| compound | space group | system | functional | remark | result |
|---|---|---|---|---|---|
| tetragonal Mg2B25 | P-4n2 | neutral magnesium-site vacancy, 2c site (0, 0.5, 0.25), under Mg-rich conditions | r2SCAN | - | defect formation energy 2.11 eV |
| tetragonal CaAu2O4 | I4_1/a | thulium-for-calcium substitution | HSE06 | further charges may be stable; 4f levels left out | transition level above valence band (+1/0) 2.88 eV; transition level below conduction band (+1/0) 0.47 eV |
| orthorhombic Fe3B4 | Immm | (001) facet, terminated by Fe over B | r2SCAN | - | surface energy 2.19 J/m² |
| CsMgBr3 | P63/mmc | (11-20) surface, ending in Br over CsMgBr, from the bulk band edges | HSE06 | - | ionization potential 7.39 eV |
| tetragonal AcSF | P4/nmm | nitrogen-for-sulfur substitution | DD-RSH-CAM | - | transition level above valence band (+3/+2) 0.43 eV; transition level below conduction band (+3/+2) 3.15 eV; transition level above valence band (+2/+1) 2.03 eV; transition level below conduction band (+2/+1) 1.55 eV; transition level above valence band (+1/0) 2.08 eV; transition level below conduction band (+1/0) 1.50 eV |
| Hf(S1−xTex)2 (x = 0.7595) | P-3m1 | statistically disordered mixed crystal | r2SCAN+rVV10 | - | mixing energy 15.9 meV/atom; interaction parameter 0.131 eV per shared site; density 7.29 g/cm³; volume above Vegard's law 2.8 % |
| tungstenite (tungsten disulfide) | P6_3/mmc | fluorine-for-sulfur substitution | DD-RSH-CAM | - | transition level above valence band (+1/0) 0.66 eV; transition level below conduction band (+1/0) 0.96 eV; transition level above valence band (0/-1) 1.41 eV; transition level below conduction band (0/-1) 0.21 eV |
| arsenopyrite iron arsenic sulfide | - | phosphorus-for-sulfur substitution | r2SCAN with HSE06 band edges | - | unpaired electrons (charge 0) 1; unpaired electrons (charge -1) 0.00 |
| tetragonal BeCdSn2As4 | I-4 | carbon-for-arsenic substitution | r2SCAN+rVV10 with HSE06 band edges | - | transition level above valence band (0/-1) 0.02 eV; transition level below conduction band (0/-1) 0.81 eV |
| Sr2SnVO6 | P21/c | (111) surface, ending in O (out of 4 O) over 3 O (out of 4 O) and O, from the bulk band edges | HSE06 | - | ionization potential 6.30 eV |
| monoclinic HfO2 | P21/c | Si on Hf's site next to W on Hf's site | HSE06 | - | binding energy (positive if they attract) (Fermi level at the host's own trapped hole's level) 0.33 eV; binding energy (positive if they attract) (Fermi level at mid-gap) 0.75 eV; binding energy (positive if they attract) (between neutral defects) 0.05 eV |
| monoclinic iron tetrafluoride | P2_1/c | - | HSE06 | - | theoretical layer band gap 3.17 eV |
| monoclinic Sr3B2S6 | C2/c | boron self-interstitial | r2SCAN with HSE06 band edges | - | unpaired electrons (charge +3) 0.00; unpaired electrons (charge +2) 1; unpaired electrons (charge +1) 0.00; unpaired electrons (charge 0) 1; unpaired electrons (charge -1) 0.00; unpaired electrons (charge -2) 1 |
| Rb6InP3S14 | C2/c | self-trapped electron | r2SCAN+rVV10 | - | trapping energy 0.66 eV; level below conduction band 2.01 eV; distortion energy 1.35 eV; hopping barrier 0.61 eV |
| tetragonal ordered Mg0.5Cd0.5Se | P-4m2 | vanadium-for-magnesium substitution | r2SCAN+rVV10 with HSE06 band edges | - | transition level above valence band (+1/0) 1.73 eV; transition level below conduction band (+1/0) 0.77 eV |
| orthorhombic strontium hafnate | Pnma | niobium-for-hafnium substitution | DD-RSH-CAM | - | zero phonon line (hole capture at charge 0) 4.83 eV; relaxation energy (hole capture at charge 0) 1.12 eV; mean phonon energy (hole capture at charge 0) 86 meV; lower bound on the Huang Rhys factor (hole capture at charge 0) 13.1; classical barrier to nonradiative capture (hole capture at charge 0) 3.06 eV; emission peak if radiative (hole capture at charge 0) 3.71 eV |